DFT results

We ran GGA-PBEsol on monoclinic Cs2HgPo2 (#12) (uniaxial strain ε = +1% along [001]) and found that its first-shell Po bond distance (max.) is 2.716 Å and its mean ε_trans is -0.499 %.